compound, case, method, remark, result
InGaZnO4 quenched into the amorphous state at 3 K ps⁻¹, "O atom (bonded to 1 In, 1 Ga and 2 Zn at 2.00 to 2.36 Å), quenched structure 3, no defects", LAK on r2SCAN geometries, such values missed their lab check; a learned potential made the glass, NQCC C_Q for ¹⁷O 2.25 MHz
a-Ga2O3, "O atom (bonded to 3 Ga; 2.71 Å from the defect) at an O vacancy holding two H (charge 0; as two H on metals; the missing O was bonded to 3 Ga; nearest metals Ga at 1.6 Å, Ga at 1.8 Å, Ga at 2.7 Å, Ga at 2.8 Å and Ga at 3.4 Å)", HSE06 on r2SCAN geometries, such values missed their lab check; a learned potential made the glass, NQCC C_Q for ¹⁷O 5.24 MHz
"In-Ga-Zn oxide (amorphous, 3:1:2 metal atomic ratio)", "O atom (bonded to 2 In and 1 Ga; 3.11 Å from the defect) at interstitial H (charge -1; as H on metal; nearest metals In at 1.7 Å, Ga at 2.9 Å, In at 3.0 Å, In at 3.4 Å and In at 3.4 Å)", HSE06 on r2SCAN geometries, such values missed their lab check; a learned potential made the glass; usually not the lowest form at this charge, NQCC C_Q for ¹⁷O 4.87 MHz
"In-Ga-Zn oxide (amorphous, 2:2:1 metal atomic ratio)", "O atom (bonded to 2 In, 1 Ga and 1 Zn; 2.70 Å from the defect) at interstitial H (charge -1; as H on metal; nearest metals Ga at 1.7 Å, Zn at 1.7 Å, In at 3.0 Å, Ga at 3.0 Å and In at 3.2 Å)", HSE06 on r2SCAN geometries, "such values missed their lab check; a learned potential made the glass; usually not the lowest form at this charge; includes a lasting rearrangement of the glass; the sign means little, as η is near 1", NQCC C_Q for ¹⁷O 1.80 MHz
"In-Ga-Zn oxide (amorphous, 1:1:4 metal atomic ratio)", "O atom (bonded to 2 Ga and 1 Zn; 2.77 Å from the defect) at an O vacancy holding one H (charge -1; as H on metal; the missing O was bonded to 1 In, 1 Ga and 2 Zn; nearest metals Zn at 1.6 Å, In at 1.6 Å, Zn at 2.1 Å, Zn at 2.4 Å and Ga at 2.9 Å)", DFT-r2SCAN, "such values missed their lab check; a learned potential made the glass; it may ionize in a larger cell; metals trap two of the electrons, and in HSE06 such forms are almost never as stable as charge +1", NQCC C_Q for ¹⁷O 4.95 MHz; electric-field-gradient (EFG) asymmetry η 0.34
amorphous ternary oxide containing gallium and zinc in a mole ratio of 1 to 2, "O atom (bonded to 1 Ga and 2 Zn at 1.85 to 1.94 Å), quenched structure 1, no defects", DFT-r2SCAN, such values missed their lab check; a learned potential made the glass, NQCC C_Q for ¹⁷O 4.95 MHz; electric-field-gradient (EFG) asymmetry η 0.50